Simulation summary

MgS(100)/In2S3(001) interface | r2SCAN+rVV10 | work of separation per unit area: 1.00 J m-2 | shortest interatomic distance across the interface: 2.55 angstrom | potential step due to the interface dipole: -0.588 eV
ZnWO4(110)/AgAlTe2(110) interface | r2SCAN+rVV10 | work of separation per unit area: 0.592 J m-2 | shortest interatomic distance across the interface: 1.80 angstrom | potential step due to the interface dipole: 0.152 eV